When boron interstitial close to the amorphous Al2O3/amorphous InGa3Zn2O8 interface (1.4 Å into the amorphous InGa3Zn2O8 from interface 2, bonded to 4 O at charge +3, bonded to 1 Ga + 2 O at charge +1) is calculated with r²SCAN (remark: one site in one model; a metastable level in HSE06; the glass itself may hold the carrier; includes a wider rearrangement of the stack; the defect moves or rebonds away from this site; the same calculation in HSE06 missed its lab check), the trap energy ET − EV for the +2/+1 transition, with respect to the a-InGa3Zn2O8 valence band is 0.45 eV.